With DFT (r2SCAN), we obtain for Pt2PbTe3 (#164) a hyperbolic window width ΔE of 0.00 eV, a C* of 3, a lightness index L* of 81, a CIELAB red–green component of -1, a CIELAB b* of 3 and a smallest principal plasma frequency ħω_p of 2.79 eV. Calculations on Ga9Rh2Sc3 (#71) with DFT (r2SCAN) yield a hyperbolic window width ΔE of 0.00 eV, a C* of 4, a lightness index L* of 80, a CIELAB red–green component of -2, a CIELAB b* of 3.5 and a smallest principal plasma frequency ħω_p of 2.76 eV. Calculations on AlCuTm (#189) with DFT (r2SCAN) yield a hyperbolic window width ΔE of 0.00 eV, a C* of 1, a lightness index L* of 78, a CIELAB red–green component of 0.00, a CIELAB b* of 0.0 and a smallest principal plasma frequency ħω_p of 3.84 eV. With DFT (r2SCAN), we obtain for Au7Y3Si4 (#71) a hyperbolic window width ΔE of 0.00 eV, a C* of 3.7, a lightness index L* of 81, a CIELAB red–green component of 0.00, a CIELAB b* of 4 and a smallest principal plasma frequency ħω_p of 2.72 eV. With r²SCAN+rVV10, we obtain for BiAs2Te3 (#164) a hyperbolic window width ΔE of 0.00 eV, a C* of 1, a lightness index L* of 91, a CIELAB red–green component of -1, a CIELAB b* of 0.0 and a total solar absorptance of a smooth, flat surface of 28 %. With r²SCAN+rVV10, we obtain for Ta2Mo (I4/mmm) a hyperbolic window width ΔE of 0.00 eV, a C* of 2, a lightness index L* of 78, a CIELAB red–green component of 1, a CIELAB b* of 2 and a smallest principal plasma frequency ħω_p of 5.31 eV. Calculations on Mo5V6Ti (#65) with r²SCAN+rVV10 yield a hyperbolic window width ΔE of 0.00 eV, a C* of 4, a lightness index L* of 82, a CIELAB red–green component of -2, a CIELAB b* of 3 and a smallest principal plasma frequency ħω_p of 4.92 eV. With r²SCAN+rVV10, we obtain for Rh2LiSb (#225) a hyperbolic window width ΔE of 0.00 eV, a C* of 11, a lightness index L* of 76, a CIELAB red–green component of -7, a CIELAB b* of 8 and a smallest principal plasma frequency ħω_p of 4.69 eV. With DFT (r2SCAN), we obtain for G-phase Ni16Nb6Si7 a hyperbolic window width ΔE of 0.00 eV, a C* of 2, a lightness index L* of 80, a CIELAB red–green component of 1, a CIELAB b* of 2 and a smallest principal plasma frequency ħω_p of 1.78 eV. Calculations on nickel sesquioxide (#167) with DFT (r2SCAN) yield a hyperbolic window width ΔE of 0.00 eV, a C* of 8, a lightness index L* of 66, a CIELAB red–green component of -3, a CIELAB b* of -8 and a smallest principal plasma frequency ħω_p of 2.10 eV. With DFT (r2SCAN), we obtain for orthorhombic Tm-123 a hyperbolic window width ΔE of 0.33 eV, a C* of 6, a lightness index L* of 51.2, a CIELAB red–green component of 5, a CIELAB b* of 3 and a smallest principal plasma frequency ħω_p of 0.65 eV. With DFT (r2SCAN), we obtain for Al2NiHf6 (#189) a hyperbolic window width ΔE of 0.00 eV, a C* of 1, a lightness index L* of 78, a CIELAB red–green component of -1, a CIELAB b* of 0.0 and a smallest principal plasma frequency ħω_p of 1.91 eV. Calculations on AuRhTa6 (#200) with DFT (r2SCAN) yield a hyperbolic window width ΔE of 0.00 eV, a C* of 1.7, a lightness index L* of 84, a CIELAB red–green component of 0.00, a CIELAB b* of -2 and a smallest principal plasma frequency ħω_p of 3.16 eV. Calculations on Sc3Sn7 (Cmmm) with DFT (r2SCAN) yield a hyperbolic window width ΔE of 0.00 eV, a C* of 1, a lightness index L* of 84, a CIELAB red–green component of 0.00, a CIELAB b* of 1 and a smallest principal plasma frequency ħω_p of 3.01 eV. Calculations on Ti2TlC (P63/mmc) with DFT (r2SCAN) yield a hyperbolic window width ΔE of 0.00 eV, a C* of 7, a lightness index L* of 77.5, a CIELAB red–green component of -1, a CIELAB b* of 7 and a smallest principal plasma frequency ħω_p of 1.79 eV. Calculations on Fe3Co7 (C2/m) with DFT (r2SCAN) yield a hyperbolic window width ΔE of 0.00 eV, a C* of 1, a lightness index L* of 77, a CIELAB red–green component of 1, a CIELAB b* of 0.0 and a smallest principal plasma frequency ħω_p of 7.20 eV.